r2SCAN+rVV10 shifted to the HSE06 gap predicts that Tl$_2$PbHfS$_4$ in C2/c has a static refractive index n(0) of 2.99, a high-frequency dielectric constant ε$_∞$ of 8.97, a real part of the complex refractive index at 589 nm of 3.40, a birefringence in the long-wavelength limit of 0.069, a Δn at 589 nm of 0.101 and an energy at which direct absorption first reaches 1 per micrometre of 2.41 eV.
r2SCAN+rVV10 shifted to the HSE06 gap predicts that H in P6$_3$/mmc has a static refractive index n(0) of 1.20, a high-frequency dielectric constant ε$_∞$ of 1.44, a real part of the complex refractive index at 589 nm of 1.21, a birefringence in the long-wavelength limit of 0.101, a Δn at 589 nm of 0.105 and an Abbe number of 70. Measurements on H2 (solid, P63/mmc) find a refractive index of 1.13 (at 514 nm, 4.4 K, parahydrogen).
r2SCAN shifted to the HSE06 gap with spin–orbit coupling predicts that Cs$_3$Ca$_2$I$_2$Cl$_5$ in I4/mmm has a static refractive index n(0) of 1.72, a high-frequency dielectric constant ε$_∞$ of 2.94, a real part of the complex refractive index at 589 nm of 1.74, a birefringence in the long-wavelength limit of 0.017, a Δn at 589 nm of 0.020 and an Abbe number of 36.
r2SCAN+U shifted to the HSE06 gap gives Bi2FeGaO6 in P1 a static refractive index n(0) of 2.27, a high-frequency dielectric constant ε$_∞$ of 5.14, a real part of the complex refractive index at 589 nm of 2.36, a birefringence in the long-wavelength limit of 0.108, a Δn at 589 nm of 0.124 and an Abbe number of 18.
r2SCAN+rVV10 shifted to the HSE06 gap gives C13H8CuN7S in P21/m a static refractive index n(0) of 2.21, a high-frequency dielectric constant ε$_∞$ of 4.90, a real part of the complex refractive index at 589 nm of 1.99, a birefringence in the long-wavelength limit of 0.309, a Δn at 589 nm of 0.956 and an energy at which direct absorption first reaches 1 per micrometre of 1.42 eV.
r2SCAN shifted to the HSE06 gap gives MgIrF$_6$ in R$\bar{3}$ a static refractive index n(0) of 1.64, a high-frequency dielectric constant ε$_∞$ of 2.68, a real part of the complex refractive index at 589 nm of 1.85, a birefringence in the long-wavelength limit of 0.038, a Δn at 589 nm of 0.279 and an energy at which direct absorption first reaches 1 per micrometre of 2.19 eV.
r2SCAN shifted to the HSE06 gap gives Sc$_2$O$_2$S in P6$_3$/mmc a static refractive index n(0) of 2.36, a high-frequency dielectric constant ε$_∞$ of 5.55, a real part of the complex refractive index at 589 nm of 2.45, a birefringence in the long-wavelength limit of 0.034, a Δn at 589 nm of 0.034 and an Abbe number of 19.
r2SCAN shifted to the HSE06 gap gives NaAu(SO$_4$)$_2$ in P2$_1$/c a static refractive index n(0) of 1.81, a high-frequency dielectric constant ε$_∞$ of 3.29, a real part of the complex refractive index at 589 nm of 1.88, a birefringence in the long-wavelength limit of 0.312, a Δn at 589 nm of 0.390 and an Abbe number of 14.
r2SCAN+rVV10 shifted to the HSE06 gap gives LaHCl$_2$ in R3m a static refractive index n(0) of 1.92, a high-frequency dielectric constant ε$_∞$ of 3.68, a real part of the complex refractive index at 589 nm of 1.96, a birefringence in the long-wavelength limit of 0.127, a Δn at 589 nm of 0.141 and an Abbe number of 31.
r2SCAN shifted to the HSE06 gap gives Na$_3$SiS$_3$ in P2$_1$/c a static refractive index n(0) of 2.01, a high-frequency dielectric constant ε$_∞$ of 4.05, a real part of the complex refractive index at 589 nm of 2.09, a birefringence in the long-wavelength limit of 0.078, a Δn at 589 nm of 0.084 and an Abbe number of 19.
r2SCAN+U shifted to the HSE06 gap gives Zn2CoTeO6 in C2/c a static refractive index n(0) of 1.96, a high-frequency dielectric constant ε$_∞$ of 3.85, a real part of the complex refractive index at 589 nm of 2.02, a birefringence in the long-wavelength limit of 0.060, a Δn at 589 nm of 0.062 and an energy at which direct absorption first reaches 1 per micrometre of 3.37 eV.
r2SCAN+rVV10 shifted to the HSE06 gap gives C$_6$H$_6$F$_4$N$_4$O$_8$ in P2$_1$/c a static refractive index n(0) of 1.59, a high-frequency dielectric constant ε$_∞$ of 2.53, a real part of the complex refractive index at 589 nm of 1.61, a birefringence in the long-wavelength limit of 0.182, a Δn at 589 nm of 0.193 and an Abbe number of 46.